[DFT (r2SCAN)] Ge₃WN₄ (Pmc2₁): calculated band gap = 0.00 eV
[DFT (r2SCAN)] Fe₂Ni₂BaN₄ (P2₁/m): energy above the convex hull of competing phases = 97 meV atom⁻¹, cohesive energy (E_coh) = 4.68 eV/atom, electronic DOS g(EF) = 0.27 per eV per atom
[DFT (r2SCAN)] RuTiTeO₇ (P2₁/c): crystallographic density Dx = 5.91 g/cm3, energy above the convex hull of competing phases = 2 meV atom⁻¹, cohesive energy (E_coh) = 5.04 eV/atom
[DFT (r2SCAN)] BeFe₅Mo₆B₆ (Pmn2₁): calculated band gap = 0.00 eV
[HSE06+D3] Sn₂ScSbS₆ (Pmn2₁): calculated minimum direct energy gap = 1.90 eV, crystallographic density Dx = 4.49 g/cm3
[DFT (r2SCAN)] Li2Nb3O3 (P2/m): atomic volume = 11.2 Å3/atom
[DFT (r2SCAN)] Pd₂Ni₆Co₃H₅ (P3̄m1): B0 = 201 GPa
[DFT (r2SCAN)] Fe₉CrMo₂Lu₆ (P3̄m1): max. atomic moment = 3.08 Bohr magnetons, saturation magnetization = 0.13 T, absolute value of the spin polarization at EF = 8 %
[DFT (r2SCAN)] Ti2TaC (Fddd), no spin: enthalpy of formation = -0.42 eV/atom
[DFT (r2SCAN)] Ga₂Co₂Mn₂YGe₂ (I4mm): crystallographic density Dx = 7.22 g/cm3, energy above the convex hull of competing phases = 66 meV atom⁻¹, cohesive energy (E_coh) = 4.08 eV/atom, electronic DOS g(EF) = 0.40 per eV per atom
[r²SCAN+rVV10] Cd₃Pr₂Sb₄ (I4/mmm): crystallographic density Dx = 6.52 g/cm3, energy above the convex hull of competing phases = 160 meV atom⁻¹, electronic DOS g(EF) = 0.26 per eV per atom
[r²SCAN+rVV10] Bi₂FeW (P3̄m1): atomic volume = 22.5 Å3/atom
[DFT (r2SCAN)] InCuO (I4/mmm): magnetic moment per atom = 0.00 μB per atom
[PBEsol+DMFT at 600 K with a fixed double counting, paramagnetic] TiMo6Co (R-3m), double counting: fixed, kelvin: 600: DMFT-calculated electronic gap of the paramagnet = 0.0 eV, effective mass enhancement from dynamical mean-field theory = 1.70, coefficient of the T-linear electronic heat capacity per formula unit in DMFT = 29.6 mJ/(mol K²), largest long-time local moment (z component, paramagnetic DMFT) = 0.80 Bohr magnetons, largest single-axis instantaneous local moment from dynamical mean-field theory = 1.76 Bohr magnetons
[DFT (r2SCAN)] CoTi7N8 (Fm-3m): enthalpy of formation = -1.70 eV/atom
[DFT (r2SCAN)] ScGe₃N₅ (P2₁/m): enthalpy of formation = -0.56 eV/atom